## Nb<sub>2</sub>V<sub>3</sub>B<sub>6</sub> (niobium vanadium boride) (Cmmm, orthorhombic)
r2SCAN results
mean imaginary dielectric constant ε₂ due to interband transitions at wavelengths of 800 to 2500 nm: 37

## CaLaPdGe2 (C2/m)
r2SCAN results
volume-specific absorption cross-section σ<sub>abs</sub>/V of a small sphere in H₂O (400–700 nm): 18 μm²/μm³
volume-specific absorption cross-section σ<sub>abs</sub>/V of a small sphere in H₂O (700–1350 nm): 6.3 μm²/μm³

## gamma-SeO2 (Pmc21)
r2SCAN+rVV10 results
energy separation between the two highest valence bands: 0.00 eV

## Y<sub>2</sub>Co<sub>3</sub>Si (yttrium cobalt silicide) (P6<sub>3</sub>/mmc, hexagonal)
r2SCAN results
R(450 nm): 54 %
R(550 nm): 57 %
R(633 nm): 59 %
R(650 nm): 59 %

## Cs<sub>2</sub>KTaPo<sub>4</sub> (I-42m, tetragonal)
HSE06 results
calculated bandgap energy: 1.76 eV

## RbK2LaF6 (R3)
r2SCAN results
enthalpy of formation: -3.51 eV/atom

## Ti4AuC2S (P-6m2)
r2SCAN results
calculated band gap with SOC: 0.00 eV

## La2Ni3PdSn4 (P-4m2)
r2SCAN results
size of the Pd NMR quadrupolar coupling C<sub>Q</sub>: 27.2 MHz
highest ν<sub>NQR</sub>(Pd): 8.15 MHz